Calculated properties

With HSE06, we obtain for Rb3ZnF6 [P-1, #2] (remark: doubtful: this method may have relaxed the cell to another structure than the given one; without LO-TO splitting) a maximum zone-center phonon frequency (no LO-TO splitting) of 506 1/cm. With HSE06, we obtain for Pb3SnSTe3 [R3m] (+2% uniaxial strain along [0001]) (remark: without LO-TO splitting) a maximum zone-center phonon frequency (no LO-TO splitting) of 186 1/cm. Calculations on CaPtCu2 [R3m, #160] with r2SCAN (remark: without LO-TO splitting) yield a maximum zone-center phonon frequency (no LO-TO splitting) of 241 1/cm. With GFN1-xTB (tight binding), we obtain for Ti2N [P-3m1, #164] (+2.4% shear strain between [11-20] and [1-100]) (remark: without LO-TO splitting) a maximum zone-center phonon frequency (no LO-TO splitting) of 365 1/cm. Calculations on Cs2Al2As2S [C2/m, #12] (at 6 GPa) with r2SCAN (remark: without LO-TO splitting) yield a maximum zone-center phonon frequency (no LO-TO splitting) of 483 1/cm. With SevenNet-l3i5 (machine-learned potential), we obtain for Ta2V3C2N3 [P3m1, #156] (remark: without LO-TO splitting) a maximum zone-center phonon frequency (no LO-TO splitting) of 906 1/cm. With PBEsol, we obtain for KICl [Cm, #8] (remark: without LO-TO splitting) a maximum zone-center phonon frequency (no LO-TO splitting) of 275 1/cm. Calculations on TiIrRhPb [I-4m2, #119] with PBEsol (remark: without LO-TO splitting) yield a maximum zone-center phonon frequency (no LO-TO splitting) of 230 1/cm.